{"formula": "cubic Ir1 Sn2", "sg": "Fm-3m", "xc": "DFT-r2SCAN", "wavelength of the reflectance dip [nm]": 450, "dip reflectance [%]": 39}
{"formula": "tetragonal Al1 Cu1 Ge2 La1", "sg": "I-4m2", "xc": "DFT-r2SCAN", "wavelength of the reflectance dip [nm]": 420, "dip reflectance [%]": 50}
{"formula": "monoclinic Bi1 Mg1", "sg": "C2/m", "xc": "r2SCAN+rVV10", "wavelength of the reflectance dip [nm]": 470, "dip reflectance [%]": 45}
{"formula": "orthorhombic Ag5 S1", "sg": "Cmmm", "xc": "DFT-r2SCAN", "wavelength of the reflectance dip [nm]": 740, "dip reflectance [%]": 48}
{"formula": "cubic In2 Ir3 La5", "sg": "I2_13", "xc": "DFT-r2SCAN", "wavelength of the reflectance dip [nm]": 630, "dip reflectance [%]": 43}
{"formula": "hexagonal In2 Ni3 Sr1", "sg": "P6/mmm", "xc": "DFT-r2SCAN", "wavelength of the reflectance dip [nm]": 500, "dip reflectance [%]": 36}
{"formula": "tetragonal Ba1 K8 Se6", "sg": "I-42m", "xc": "r2SCAN+rVV10", "wavelength of the reflectance dip [nm]": 560, "dip reflectance [%]": 9}
{"formula": "rhombohedral Cu2 Ru1 Sc4", "sg": "R-3m", "xc": "DFT-r2SCAN", "wavelength of the reflectance dip [nm]": 560, "dip reflectance [%]": 43}
{"formula": "tetragonal Ir1 Pt3 Rh12", "sg": "P4/mmm", "xc": "DFT-r2SCAN", "wavelength of the reflectance dip [nm]": 400, "dip reflectance [%]": 74}
{"formula": "rhombohedral Ir4 Sc3 Zn1", "sg": "R-3m", "xc": "DFT-r2SCAN", "wavelength of the reflectance dip [nm]": 400, "dip reflectance [%]": 36}
{"formula": "cubic Al3 Zn1", "sg": "Pm-3m", "xc": "DFT-r2SCAN", "wavelength of the reflectance dip [nm]": 690, "dip reflectance [%]": 76}
{"formula": "orthorhombic Pd3 Pt1 Ti2", "sg": "Cmmm", "xc": "DFT-r2SCAN", "wavelength of the reflectance dip [nm]": 490, "dip reflectance [%]": 55}
{"formula": "La2ZnAl7", "sg": "P-4m2", "xc": "DFT-r2SCAN", "wavelength of the reflectance dip [nm]": 490, "dip reflectance [%]": 58}
{"formula": "orthorhombic Ag1 Au6 Zn5", "sg": "Cmmm", "xc": "DFT-r2SCAN", "wavelength of the reflectance dip [nm]": 520, "dip reflectance [%]": 64}
{"formula": "Sr2PtSi2", "sg": "C2/m", "xc": "DFT-r2SCAN", "wavelength of the reflectance dip [nm]": 630, "dip reflectance [%]": 37}
{"formula": "orthorhombic Ir4 Mo1 Nb3", "sg": "Pmmm", "xc": "DFT-r2SCAN", "wavelength of the reflectance dip [nm]": 720, "dip reflectance [%]": 51}